| compound | symmetry | system | functional | result | lab value |
|---|---|---|---|---|---|
| CdZn2SeTe2 | Imm2, orthorhombic | - | PBEsol | calculated E_g^dir 0.883 eV | - |
| CsRbK2Cd4As4 | C2/m, monoclinic | +2.4% uniaxial strain along [001], other dimensions held | LC-ωPBE | calculated E_g^dir 5.222 eV | - |
| NaICl2 | C2/c | +1% biaxial strain in the (001) plane | PBE0 | calculated E_g^dir 3.495 eV; strain energy E_s 0.230 meV/atom; avg. in-plane stress (+ = tension) 0.116 GPa | - |
| BaCu2S2 | I41/amd, tetragonal | -3% biaxial strain in the (001) plane | TASK | calculated E_g^dir 2.421 eV | unstrained BaCu2S2 (α, Pnma): band gap 2.3 eV |
| NaGeO6I | P312 | - | HSE06 | calculated E_g^dir 4.927 eV | - |
| TlCuSe | P4/nmm, tetragonal | - | HSE06 | calculated E_g^dir 1.502 eV | - |
| SnPb2O4 | P1 | +4.5% biaxial strain in the (001) plane, other dimensions held | TASK | calculated E_g^dir 2.609 eV | - |
| CsSrBiBr6 | P312, trigonal | -0.8% biaxial strain in the (11-20) plane | HSE06 | calculated E_g^dir 4.492 eV | - |